Simulation summary

Task: estimate the DFT (PBEsol) result for PbAgAs in P42/mmc (at 1.5 gigapascals) (remark: without LO-TO splitting).
Answer: highest optical phonon frequency at Γ 288 1/cm